Q: What does rev-vdW-DF2//r2SCAN+rVV10 give for aniline adsorbed on α-cristobalite SiO$_{2}$(101) surface with 4.9 Si-H groups per nm² (surface cell area 1.63 nm²) (remark: not checked against measurements)?
A: The molecular adsorption energy (negative if bound) is -0.42 eV.

Task: estimate the r2SCAN+rVV10 result for benzoic acid adsorbed on amorphous HfO$_{2}$ surface bearing 6.7 OH groups per nm² (surface cell area 1.19 nm²) (remark: not checked against measurements; one patch of a glass that a learned potential made).
Answer: molecular adsorption energy (negative if bound) -1.76 eV

Task: estimate the rev-vdW-DF2//r2SCAN+rVV10 result for MoO2Cl2 adsorbed on a full inhibitor layer of aniline (bound by aniline → C6H6N* + ½ H2; 1.9 per nm²) on pristine Ru(0001) (surface cell area 1.57 nm²) (remark: not checked against measurements).
Answer: molecular adsorption energy (negative if bound) -2.72 eV

Task: estimate the optB88-vdW//r2SCAN+rVV10 result for (cyclopentadienyl)tris(dimethylamido)hafnium adsorbed on a full inhibitor layer of 1,2,4-triazole (bound by triazole + NH2* → C2H2N3* + NH3; 3.4 per nm²) on amorphous Si$_{3}$N$_{4}$ with surface densities of 4.3 NH$_{2}$ and 4.3 NH per nm² (surface cell area 1.16 nm²) (remark: not checked against measurements; one patch of a glass that a learned potential made; the slab has a lower form).
Answer: molecular adsorption energy (negative if bound) -1.06 eV

Task: estimate the HSE06-D3(BJ)//r2SCAN+rVV10 result for ethanethiol adsorbed on amorphous Al2O3 with 7.2 OH per nm² (1.11 nm² cell) (remark: not checked against measurements; one patch of a glass that a learned potential made; the slab has a lower form).
Answer: molecular adsorption energy (negative if bound) -0.89 eV

Task: estimate the rev-vdW-DF2//r2SCAN+rVV10 result for HfCl4 adsorbed on a full inhibitor layer of benzenethiol (bound by PhSH → C6H5* + S* + ½ H2; 2.0 per nm²) on pristine W(110) (surface cell area 1.48 nm²) (remark: not checked against measurements).
Answer: molecular adsorption energy (negative if bound) -1.11 eV

Q: What does optB88-vdW//r2SCAN+rVV10 give for HfCl4 adsorbed on a full inhibitor layer of 3-hexyne (bound by hexyne → C6H9* + ½ H2; 2.7 per nm²) on pristine Cu(111) (surface cell area 1.48 nm²) (remark: not checked against measurements; the inhibitors move aside, over an unknown barrier)?
A: The molecular adsorption energy (negative if bound) is -0.90 eV.

Q: What does optB88-vdW//r2SCAN+rVV10 give for MoF6 adsorbed on pristine Mo(110) (surface cell area 1.12 nm²) (remark: not checked against measurements)?
A: The molecular adsorption energy (negative if bound) is -2.79 eV.